PtNiGeSi [Pm] was studied in DFT (LDA), where its volume per atom equals 13.7 A^3/atom.
Within HSE06@PBE, Cs2Zn3N2Te [P6/mmm] is found to have a computed electronic band gap of 0.98 eV.
ordered Sc0.5In0.5N [P3m1] was studied in DFT (r2SCAN), where its effective mass of electrons equals 0.22 m0.
Cd3SeTe2 [I-4m2] (-3.6% uniaxial strain along [100]) was studied in HSE06@PBE, where its computed electronic band gap equals 1.13 eV.